First-principles data

r2SCAN+rVV10 gives a substrate-free ZrO2 film 5 cation layers thick, cut parallel to the (211) plane of the antipolar Pbca crystal (reference cell for hkl: 10.1 × 5.3 × 5.1 Å, adsorbate loading per face: 3 HF per 91 Å²) (remark: not checked against measurements) a ⟨M–O⟩ bond length of 4-coordinated surface O atoms of 2.19 angstrom, an average Bader charge of 4-fold coordinated surface O of -1.34 e, a ⟨d_M–OH⟩ for surface μ_2-OH of 2.20 angstrom and a mean Bader charge of surface μ_2-OH of -0.69 e.